Calculations on the (110) surface of Sr2Ca2In2N [I41/amd] (7.3 Å film) with r2SCAN yield a surface energy per unit area of 0.78 J/m2.
With LDA, we obtain for the (110) surface plane of Cs2RbScF6 [Fm-3m, No. 225] (t_film = 9.9 Å) (remark: doubtful: it includes the strain energy of another functional's geometry) a surface energy per unit area of 0.38 J/m2.
With PET-OMat-S (machine-learned potential), we obtain for the (110) surface plane of TiCoAgAl [P4mm, No. 99] (t_film = 12.1 Å) a surface energy per unit area of 1.40 J/m2.
Calculations on the (100) surface plane of MnPt2Cu6 [C2/m, No. 12] (t_film = 10.5 Å) with HSEsol (remark: not the ground state; doubtful: it includes the strain energy of another functional's geometry) yield a surface energy per unit area of 1.76 J/m2.
With r2SCAN, we obtain for the (100) surface plane of Sc3Ir2Cu [Cmmm, No. 65] (t_film = 9.1 Å) a surface energy per unit area of 1.60 J/m2.
Calculations on the (110) surface plane of HfZr4C5 [I4/mmm, No. 139] (t_film = 4.7 Å) with PET-OMat-S (machine-learned potential) yield a surface energy per unit area of 1.63 J/m2.
With PBEsol, we obtain for the (001) surface plane of Rh2AsSb [P21/c, No. 14] (t_film = 14.4 Å) a surface energy per unit area of 1.58 J/m2.
With PET-OMat-S (machine-learned potential), we obtain for the (10-10) surface plane of ZrCuAl [P-62m, No. 189] (t_film = 11.3 Å) a surface energy per unit area of 1.87 J/m2.